{"compound": "CuIn3Sb2Te2", "space_group": "P-4m2, #115", "method": "r2SCAN+rVV10", "E(VB) − E(VB−1) [eV]": 0.00}
{"compound": "olivine lithium manganese(II) phosphate", "method": "r2SCAN+U", "mean combined spin moment of each Mn atom and the polarization it induces [μB]": 5}
{"compound": "Rb3Pa2H2O5", "space_group": "I4/mmm, #139", "method": "r2SCAN meta-GGA", "shortest Pa–O distance [Å]": 2.20, "shortest Pa–H distance [Å]": 2.36, "shortest Rb–H distance [Å]": 2.98, "shortest Rb–O distance [Å]": 3.03}
{"compound": "BaSr2CaNi", "space_group": "P4/mmm, #123", "method": "r2SCAN meta-GGA", "plasma frequency ωp [eV]": 2.54, "root mean square (RMS) electron velocity on the Fermi surface [×10⁵ m/s]": 3.89, "λ × ρ0 [×10⁻¹⁶ Ω m²]": 31.5, "lowest free-carrier plasma energy [eV]": 2.49, "maximum plasma energy ħω_p [eV]": 2.64, "ρ × λ (best axis) [×10⁻¹⁶ Ω m²]": 28.8}